We ran r2SCAN+SOC on the (101) TaRh surface (P4/mmm, #123) (film thickness 18.2 Å) and found that its surface energy σ is 2.42 J/m².

We ran r2SCAN meta-GGA on the (10$\bar{1}$0) Ag$_{3}$In surface (P6$_{3}$/mmc, #194) (film thickness 10.2 Å) and found that its surface energy σ is 0.75 J/m².

When the (010) ordered CdS$_{0.6}$Se$_{0.4}$ surface (Cm, #8) (film thickness 6.3 Å) is calculated with DFT (PBEsol), the surface energy σ is 0.41 J/m².

We ran PET-MAD-S 1.6 (machine-learned potential) on the (010) V$_{3}$Mo$_{2}$Ru surface (Cmmm, #65) (film thickness 12.8 Å) and found that its surface energy σ is 2.85 J/m².

When the (100) PtSnSe surface (Pca2$_{1}$, #29) (film thickness 12.5 Å) is calculated with DFT (PBEsol), the surface energy σ is 1.06 J/m².

When the (010) NbO$_{2}$ surface (P$\bar{1}$, #2) (film thickness 8.6 Å) is calculated with DFT (PBEsol), the surface energy σ is 0.87 J/m².

We ran r2SCAN+rVV10 on the (11$\bar{2}$0) ScCu$_{4}$P$_{2}$ surface (R$\bar{3}$m, #166) (film thickness 3.9 Å) and found that its surface energy σ is 1.33 J/m².

When the (101) Hf$_{4}$FePt surface (P4/mcc, #124) (film thickness 8.3 Å) is calculated with vdW-DF3-opt2 (remark: doubtful: it includes the strain energy of another functional's geometry), the surface energy σ is 2.11 J/m².

As measured, Co (β (HCP), P63/mmc) has a mean surface energy of 2.1 J/m². We ran PET-OMat-S (machine-learned potential) on the (0001) hcp Co surface (film thickness 13.9 Å) and found that its surface energy σ is 2.11 J/m².

We ran vdW-DF-cx on the (10$\bar{1}$1) W$_{7}$Ni$_{6}$ surface (R$\bar{3}$m, #166) (film thickness 12.2 Å) (remark: doubtful: it includes the strain energy of another functional's geometry) and found that its surface energy σ is 3.68 J/m².

We ran SevenNet-l3i5 (machine-learned potential) on the (100) surface of Ni2GaGe2 (Pmmn) (8.0 Å film) and found that its surface energy σ is 0.63 J/m².

We ran PET-OMat-S+D3(BJ) (machine-learned potential) on the (100) surface of BaAg2SnS2Se2 (C2) (12.3 Å film) and found that its surface energy σ is 0.42 J/m².